Simulation summary

| compound | space group | method | result |
|---|---|---|---|
| W2Ir3B5 | Imm2 | DFT (r2SCAN) | nearest neighbours (B–B) 1.77 Å; nearest neighbours (Ir–B) 2.16 Å; nearest neighbours (W–B) 2.21 Å |
| orthorhombic ThNiCd | Cmcm, orthorhombic | DFT (r2SCAN) | nearest neighbours (Ni–Ni) 2.65 Å; nearest neighbours (Ni–Cd) 2.75 Å; nearest neighbours (Th–Ni) 2.87 Å |
| hexagonal Zr3Ni2RuGa3 | P-62m, hexagonal | DFT (r2SCAN) | nearest neighbours (Ni–Ga) 2.57 Å; nearest neighbours (Ru–Ga) 2.60 Å; nearest neighbours (Zr–Ni) 2.74 Å |
| Ba3Sr2 | P21/m | DFT (r2SCAN) | nearest neighbours (Ba–Sr) 4.16 Å; nearest neighbours (Ba–Ba) 4.27 Å; nearest neighbours (Sr–Sr) 4.28 Å |